* NbAsO5 in P4/nmm, -1% uniaxial strain along [110]: PBE mean electron mass 0.50 electron masses
* Ge3Se4Sn in Pm, -3.6% strain applied along the [010] axis: GLLB-SC (remark: doubtful: the result may have an error that comes from the set-up or the analysis) mean electron mass 0.50 electron masses
* AlN6Sc5 in P-6m2: revPBE mean electron mass 0.46 electron masses
* BiSb3Te6, ultrathin sheet, isotropic in-plane strain of +1%: PBE mean electron mass 0.09 electron masses